Computed values

compound	symmetry	case	functional	remark	result
Ag	#225	Ni replacing Ag at the peak of the γ-surface path for a 1/6[11-2] displacement on (111)	DFT-r2SCAN	-	Q_Bader(Ni), site nearest the fault plane 0.05 e; shortest interatomic distance from Ni at the site adjacent to the fault plane (closest site) 2.762 Å; nickel Bader net charge away from the fault (bulk-like site) 0.06 e; dNN(Ni) far from the fault 2.837 Å; relaxation volume at a bulk-like site far from the fault plane -7.1 Å^3
clean NiAl(110)	-	surface Ni atom (bonded to 6 Al and 4 Ni, and to 2 C of the adsorbate; level with the adsorbate-free surface's top heavy atom) beside intact adsorbed hexafluoroacetylacetone (enol), θ = 1.08 nm⁻²	r2SCAN on r2SCAN+rVV10 geometries	-	ground-state QTAIM charge of Ni -1.13 e; q_Bader(Ni) with the core hole (hole charge included) -0.54 e
bare (010) surface of NiSi (space group Pnma, b < a and b < c)	-	surface Ni atom (bonded to H and 4 Si, and to Si of the adsorbate; 0.2 Å above the adsorbate-free surface's top heavy atom) beside intact adsorbed SiH4, θ = 0.89 nm⁻²	r2SCAN on r2SCAN+rVV10 geometries	the thin slab distorts; the surface is metastable, as it has a lower form; at best metastable, as a reacted form is lower	ground-state QTAIM charge of Ni -0.43 e; q_Bader(Ni) with the core hole (hole charge included) -0.04 e
MoN	Pnma	Ni migration by the interstitial mechanism, axes b < c < a	DFT-r2SCAN	-	QTAIM charge of Ni in the ground-state configuration 0.24 e; local magnetic moment on Ni in the most stable configuration 0.0 Bohr magnetons; relaxation volume in the lowest-energy state 12.2 Å^3; closest Ni-N contact in the lowest-energy structure 1.81 Å
Ni single atom on defective free-standing 1H-WS2 monolayer with a four-atom vacancy (1 W + 3 neighbouring S) cut from the upper side	-	initial adsorption site, atom arriving from below	r2SCAN+rVV10	-	net atomic charge of Ni from Bader analysis 0.28 e; atomic moment of nickel by Hirshfeld analysis 0.26 Bohr magnetons; net spin moment 2 Bohr magnetons; shortest Ni–S interatomic distance 2.14 Å; shortest Ni–W interatomic distance 2.71 Å
Mo2N	#141	diffusion of interstitial nickel	DFT-r2SCAN	-	net Bader charge of the Ni atom in the transition state -0.15 e; Ni magnetic moment at the saddle point 0.0 Bohr magnetons; defect relaxation volume in the saddle-point configuration 14.9 Å^3; closest Ni-N contact in the saddle-point configuration 2.03 Å; closest Ni-Mo contact in the saddle-point configuration 2.16 Å
TiAlN2	#141	nickel incorporated on the aluminum sublattice, ordered alloy	DFT-r2SCAN	-	q_Bader(Ni) 1.06 e; local magnetic moment on Ni 1.48 Bohr magnetons; defect relaxation volume 1.3 Å^3; d_min(Ni-N) 2.06 Å
Ni adatom on substrate-free graphene with a 5/7-ring tilt grain boundary of misorientation 21.8°	-	relaxed adsorption geometry	r2SCAN+rVV10	-	net atomic charge of Ni from Bader analysis 0.55 e; atomic moment of nickel by Hirshfeld analysis 0.00 Bohr magnetons; net spin moment 0 Bohr magnetons; shortest Ni–C interatomic distance 2.04 Å